Calculated properties

CsRbScTlCl6 (F-43m) / r²SCAN (remark: doubtful: it includes the strain energy of another functional's geometry) / ΔHf -2.16 eV atom⁻¹
LiPd2Sb (Fm-3m) / PET-OMat-S (machine-learned potential) / ΔHf -0.61 eV atom⁻¹